DFT results

| compound | space group | case | theory | remark | result |
|---|---|---|---|---|---|
| CsKGe2Br6 | Pm | - | r2SCAN+D3(BJ) | doubtful | hole effective mass (harmonic mean over directions) 2.608 mₑ |
| ZrSiN₂O | Cc | on the lattice of GeSiN2O | PBE | - | hole effective mass (harmonic mean over directions) 1.160 mₑ |
| AlB₃N₄ | P6̄m2 | at 2 GPa | rev-vdW-DF2 | - | hole effective mass (harmonic mean over directions) 1.248 mₑ |
| BaNCTeCl | P2₁/m | -1.2% biaxial strain in the (100) plane | mBJ | doubtful | hole effective mass (harmonic mean over directions) 1.889 mₑ |
| Sn3S4Se2 | - | sheet, +1% biaxial strain in its plane | PBE | - | hole effective mass (harmonic mean over directions) 0.473 mₑ |
| ordered Hf₀.₅Zr₀.₅O₂ | C2/m | on the lattice of HfTiO4 | PBE | doubtful | hole effective mass (harmonic mean over directions) 4.295 mₑ |
| Li6S2HI | C2 | +3% biaxial strain in the (001) plane | PBEsol+D3 | - | hole effective mass (harmonic mean over directions) 1.143 mₑ; E_strained − E_unstrained 5.227 meV/atom; avg. in-plane stress (+ = tension) 1.556 GPa |
| Sr3Hf2SnO9 | P4/mmm | - | SCAN | - | hole effective mass (harmonic mean over directions) 1.341 mₑ |
| NaOH | Pbcm | +1.5% biaxial strain in the (010) plane, other dimensions held | LDA | doubtful: it relaxed to a cell whose proportions differ from the given one's by over 8% | hole effective mass (harmonic mean over directions) 1.321 mₑ; avg. in-plane stress (+ = tension) 1.536 GPa |
| silver thiophosphate | Pmn2₁ | +2.4% biaxial strain in the (001) plane | LDA | - | hole effective mass (harmonic mean over directions) 1.101 mₑ |
| MgGeO₂ | Pmn2₁ | - | PBEsol | - | hole effective mass (harmonic mean over directions) 1.110 mₑ |
| Ti₂ZrPb₃O₉ | Cm | -0.5% biaxial strain in the (001) plane | WC | - | hole effective mass (harmonic mean over directions) 0.514 mₑ |
| Sr2HfTiO6 | Pmm2 | +3% biaxial strain in the (001) plane, other dimensions held | PBE | - | hole effective mass (harmonic mean over directions) 1.466 mₑ |
| Ti₂ZnMnO₆ | R3 | - | PBE | doubtful | hole effective mass (harmonic mean over directions) 2.629 mₑ |
| calcite-type indium borate | R3̄c | -4.5% biaxial strain in the (10-10) plane | r2SCAN | - | hole effective mass (harmonic mean over directions) 1.333 mₑ; E_strained − E_unstrained 39.09 meV/atom; avg. in-plane stress (+ = tension) -13.24 GPa |
| β-tetraphosphorus pentasulfide | - | +5.4% shear strain between [100] and [010] | rev-vdW-DF2 | doubtful | hole effective mass (harmonic mean over directions) 1.260 mₑ |